DFT results

Fe5Co2 in No. 166 / OFR2 / theoretical bandgap 0.00 eV
Ti3SnO7 in No. 4 / r2SCAN / theoretical bandgap 1.61 eV
TlSnPS4 in No. 33 / an optimally tuned hybrid with spin-orbit coupling / theoretical bandgap 2.41 eV
Cu4ZnGe2S7 in No. 9 / r2SCAN / theoretical bandgap 0.87 eV
Na5YO4 in Pbca / HSE06 / theoretical bandgap 3.89 eV
Ca3SiO4Cl2 in No. 14 / DD-RSH-CAM / theoretical bandgap 8.28 eV
Be15PbSi16As32 in No. 82 / r2SCAN / theoretical bandgap 0.14 eV
Sr5Ag2O8 in No. 139 / HSE06 / theoretical bandgap 2.32 eV
Ag8Cu8Hg8Ge7VS32 in No. 82 / HSE06 / theoretical bandgap 1.22 eV
Hf3N4 in No. 62 / r2SCAN / theoretical bandgap 0.30 eV; vs experiment: Hf3N4 (cubic (c-Hf3N4), I-43d): band gap = 1.8 eV
Ta44MnB90 in C2/m / r2SCAN / theoretical bandgap 0.00 eV
LaPd2Ge3 in I4/mmm / r2SCAN / theoretical bandgap 0.00 eV
NaUF6 in No. 225 / r2SCAN+rVV10 / theoretical bandgap 2.14 eV
CrNi14Ge in P4/mmm / r2SCAN / theoretical bandgap 0.00 eV
Zr23TcN12 in No. 25, spin-unpolarized / r2SCAN / theoretical bandgap 0.00 eV
ZrSbH in P4/nmm / r2SCAN / theoretical bandgap 0.00 eV
Gd2SnI2 in No. 164 / HSE06 / theoretical bandgap 0.22 eV
CdGaON in No. 29 / HSE06 / theoretical bandgap 1.68 eV
Ag2CdO4 in No. 141 / HSE06 / theoretical bandgap 1.98 eV
Cu2InGaS4 in I-4 / DD-r2SCANH with spin-orbit coupling / theoretical bandgap 1.73 eV
BiCuOSe in P4/nmm / HSE06 / theoretical bandgap 1.18 eV; vs experiment: band gap = 0.8 eV (ZrSiCuAs type, approximate)
BiGeTe3 in No. 148 / QSGW / theoretical bandgap 0.74 eV
Sc3InS6 in No. 146 / G0W0 with spin-orbit coupling / theoretical bandgap 2.74 eV
Y5Al2Te2 in No. 64 / r2SCAN+rVV10 / theoretical bandgap 0.00 eV
GdTa3O9 in No. 11 / HSE06 / theoretical bandgap 4.88 eV
double perovskite Ca2LuNbO6 / HSE06 / theoretical bandgap 5.01 eV
HgCd4S5 in No. 160 / optB86b-vdW / theoretical bandgap 0.49 eV
Cd4Te2SeS in No. 121 / HSE06 with spin-orbit coupling / theoretical bandgap 1.14 eV
YNbO2(SeO3)2 in Cmce / HSE06 / theoretical bandgap 3.83 eV
CuZnS2 in No. 122 / HSE06 / theoretical bandgap 0.00 eV
Sr3As4 in No. 43 / HSE06 / theoretical bandgap 1.14 eV
Cs4Mg3Cl10 in I4/mmm / r2SCAN+rVV10 / theoretical bandgap 5.23 eV